Simulation summary

crystal; space group; case; method; remark; result; measured
GaNi2Mg; P42/mmc, tetragonal; -; DFT (LDA); -; average DOS within approximately ±0.4 eV of the Fermi level 0.537 states/eV per atom; -
CeNiHg; P-62m; -; SevenNet-l3i5 (machine-learned potential); -; "arithmetic mean of the Voigt and Reuss shear moduli 20.58 GPa; Young's modulus (Voigt–Reuss–Hill average) 56.39 GPa; elastic stiffness constant C11 94.40 GPa; elastic stiffness constant C12 58.02 GPa; elastic stiffness constant C13 63.93 GPa; elastic stiffness constant C33 90.90 GPa"; -
NaBiTi2O6; C2/m; -; hybrid DFT (HSE06); -; V/N 15.3 A^3/atom; -
Ru4LaSb12; Im-3, cubic; +1.5% [001] uniaxial strain; DFT-PBEsol; -; V/N 23.6 A^3/atom; -
Ta2Pb2O7; Fd-3m, cubic; in the Ca2Ta2O7 lattice; DFT-PBEsol; -; bulk modulus B_0 223 GPa; -
C14H14N4O6; P-1, triclinic; -; HSE06+D3(BJ); -; calculated direct band gap 3.545 eV; -
Fe7Pt2Ni5; P4/mmm; -; DFT (LDA); -; "average DOS within approximately ±0.4 eV of the Fermi level 0.985 states/eV per atom; degree of spin polarisation around E_F -28.01 %; maximum local spin moment 2.531 Bohr magnetons"; -
MoTiSe4; Cm, monoclinic; -; optB88-vdW; doubtful: it includes the strain energy of another functional's geometry; ΔE_f -0.79 eV atom⁻¹; -
AlAuTeSe; P4mm, tetragonal; at 4 GPa; rVV10; -; average DOS within approximately ±0.2 eV of the Fermi level 0.239 states/eV per atom; -
HfZr2Ag; P4/mmm; -; HSE12; -; "average DOS within approximately ±0.2 eV of the Fermi level 0.472 states/eV per atom; Fermi velocity averaged over the Fermi surface 3.968 10⁵ m/s"; -
SrGeBr6; Fm-3m, cubic; -; HSE12; -; calculated direct band gap 1.719 eV; -
Hf2MnCo3; P63/mmc; -; DFT (r2SCAN); not the ground state; ΔE_f -0.28 eV atom⁻¹; -
Cu4CoZr; F-43m, cubic; -; MACE-MPA-0 (machine-learned potential); -; bulk modulus B_0 152 GPa; -
Zr2Sr2N5; P4/mmm, tetragonal; -; r²SCAN+rVV10; -; calculated E_gap 0.00 eV; -
Sr2SiO4; I4/mmm, tetragonal; -; MACE-MPA-0 (machine-learned potential); -; ΔE_f -2.95 eV atom⁻¹; Sr2SiO4 (phase not stated): formation enthalpy = -2304.5 kJ/mol (298 K)
NbY3O7; Cmcm, orthorhombic; +2.4% isotropic strain within the (001) plane; DFT-PBEsol; -; "directional harmonic mean hole mass ⟨1/m_h*⟩⁻¹ 2.003 m0; E(ε) − E(0) 12.40 meV atom⁻¹; average in-plane stress (tensile positive) 6.231 GPa"; -